DFT results

* α-cristobalite SiO2(101) with 4.9 single silanols per nm², etch step (*O)3SiF + HF(g) + H2O(g) → (*O)2SiF2 + *OH + H2O(g) (HF breaking the Si-O back bond, with H2O as the proton's relay; biaxially strained by -2%), 1.57 nm² cell: HSE06-D3(BJ)//r2SCAN+rVV10 with a ωB97M-V cluster correction (remark: not checked against measurements; a better way to the gas may need less) desorption energy E_des of the volatile product 0.68 eV